| Crystal | Space group | System | Theory | Remark | Result |
|---|---|---|---|---|---|
| monoclinic MoHfN2O2 (110) | C2/m | 11.2 Å film | DFT (r2SCAN) | doubtful: the cells may differ in a second way, such as a distortion that only some of them made, so their differences needn't come from the stated change | surface energy 0.60 J/m2 |
| CuGaI4 | C2/m | - | DFT (PBE) | - | calculated widest gap near the Fermi level 1.176 eV; calculated gap between filled and empty levels 0.000 eV |
| SrLaI4 | - | (001) film, about 9 Å thick, with P for the outermost I | DFT (PBE) | - | work function 4.29 eV |
| alpha-germanium(II) telluride (11-20) | - | 4.2 Å film | RPBE | - | ionization energy 4.71 eV |
| tetragonal HfSi5N8 | I-4 | neutral silicon vacancy (V_Si) (site 2 of 2), 28-atom cell, from the pure elements | DFT (r2SCAN) | doubtful: the cell, or its vacuum, may be too small for this result | formation energy 8.22 eV |
| Sr2CN2Cl2 | C2/m | (010) surface, 6.3 Å film | r2SCAN+D4 | - | calculated smallest direct gap 3.611 eV |
| tetragonal CuZrSiP (100) | P4/nmm | 3.6 Å film | DFT (PBEsol) | - | work function 4.66 eV |
| rhombohedral calcium carbodiimide (11-20) | R-3m | 9.3 Å film | DFT (PBE) | - | calculated smallest direct gap 3.071 eV |
| C40 VSi2 | P6422 | (0001) surface, 12.6 Å film | CHGNet 0.3.0 (machine-learned potential) | - | surface energy 0.83 J/m2 |
| orthorhombic AlGa2AsSb2 (010) | Imm2 | 8.5 Å film | DFT (PBEsol) | - | surface energy 0.60 J/m2 |
| monoclinic Mg2PbI6 | Cm | - | PBE+D3(BJ) | - | lattice constant a 7.319 Å; lattice constant b 4.232 Å; lattice constant c 21.07 Å; density 5.213 g/cm³; mean distance to the nearest neighbour 3.026 Å; mean distance from I to its 3 nearest neighbours 3.027 Å |
| In6Te5S | - | isolated sheet | DFT (PBEsol) | doubtful: it includes the strain energy of another functional's geometry | energy of mixing from InTe and InS as such sheets 7.591 meV/atom |
| SnGeS3Se | P1 | As substituting for S (site 1 of 3), 1 in 18 | DFT (LDA) | - | net spin moment of the cell 1 μB; largest spin moment on one atom 0.738 μB |
| Si2CO2 | - | Al substituting for Si in a sheet, 1 in 8 | DFT (PBEsol) | - | substitution energy 1.18 eV |
| 3R-TaS2 | R3m | sheet, 2 layers | DFT (LDA) | - | density of states within about 0.2 eV of the Fermi level 0.750 states/eV per atom |
| monoclinic AlGaSb2 (010) | Cm | 4.4 Å film | DFT (PBE) | - | mean distance to the nearest neighbour 2.645 Å; distance between the film's outermost nuclei 2.843 Å; shortest distance between two atoms 2.640 Å |